Calculated properties

gallium mononitride (GaN), nearest-neighbor $\mathrm{Ca_{Ga}}$–$\mathrm{F_{i}}$ pair, charge -1, spin 1/2, about C1 symmetry, nucleus: F with 3 Ga at 2.00 to 2.19 Å, 1 Ca at 2.19 Å and 1 N at 2.25 Å, part of the defect, 2.25 Å from the atom with the most spin by DD-PBE0 on HSE06 geometries -> isotropic ¹⁹F hyperfine coupling a 69.9 MHz, axial ¹⁹F hyperfine coupling b (A∥ = a + 2b) 80.5 MHz, net spin on the atom (in its Voronoi cell) 0.039 electrons
ferroelectric orthorhombic hafnium(IV) oxide, nearest-neighbor $\mathrm{F_{O}}$–$\mathrm{Mg_{Hf}}$ pair, charge 0, spin 1/2, on the O site with 3 Hf at a mean 2.10 Å, about C1 symmetry, nucleus: F with 2 Hf at 2.10 to 2.22 Å and 1 Mg at 2.33 Å, part of the defect, 3.06 Å from the atom with the most spin by hybrid DFT (HSE06) (remark: this charge is never the stable one; the electron may be partly the host's own; in a test radical the isotropic part was over 25% off the all-electron value) -> isotropic ¹⁹F hyperfine coupling a -1.29 MHz, axial ¹⁹F hyperfine coupling b (A∥ = a + 2b) 3.92 MHz
sinoite (disilicon dinitride oxide), nearest-neighbor $\mathrm{F_{O}}$–$\mathrm{P_{Si}}$ pair, charge +1, spin 1/2, about C1 symmetry, nucleus: F with 1 Si at 1.60 Å, part of the defect, 2.86 Å from the atom with the most spin by DD-PBE0 on HSE06 geometries -> isotropic ¹⁹F hyperfine coupling a 2.20 MHz, axial ¹⁹F hyperfine coupling b (A∥ = a + 2b) 1.12 MHz, net spin on the atom (in its Voronoi cell) 0.001 electrons
4H-carborundum, nearest-neighbor $\mathrm{F_{C}}$–$\mathrm{Sc_{Si}}$ pair, 4H polytype, charge +1, spin 1/2, on the hexagonal site of C and the quasi-cubic site of Si, about Cs symmetry, nucleus: F with 2 Si at 1.88 to 1.89 Å and 1 Sc at 2.12 Å, part of the defect, 2.66 Å from the atom with the most spin by r2SCAN on HSE06 geometries (remark: in a test radical the isotropic part was over 25% off the all-electron value) -> isotropic ¹⁹F hyperfine coupling a 817 MHz, axial ¹⁹F hyperfine coupling b (A∥ = a + 2b) 83.7 MHz
m-zirconium(IV) oxide, nearest-neighbor $\mathrm{Ge_{Zr}}$–$\mathrm{F_{i}}$ pair, charge 0, spin 1/2, about C1 symmetry, nucleus: F with 3 Zr at 2.15 to 2.64 Å and 3 O at 2.40 to 2.46 Å, part of the defect, 2.4 Å from the atom with the most spin by DD-PBE0 on HSE06 geometries (remark: a lower, rearranged state exists) -> isotropic ¹⁹F hyperfine coupling a -6.42 MHz, axial ¹⁹F hyperfine coupling b (A∥ = a + 2b) -2.82 MHz, net spin on the atom (in its Voronoi cell) 0.000 electrons
anatase TiO2 (space group I41/amd), F on O's site next to Y on Ti's site, charge +1, spin 1/2, about C2v symmetry, nucleus: F with 2 Ti at 2.16 to 2.18 Å and 1 Y at 2.22 Å, part of the defect, 4.55 Å from the atom with the most spin by r2SCAN on HSE06 geometries (remark: a lower, rearranged state exists; in a test radical the isotropic part was over 25% off the all-electron value) -> isotropic ¹⁹F hyperfine coupling a -4.26 MHz, axial ¹⁹F hyperfine coupling b (A∥ = a + 2b) -0.19 MHz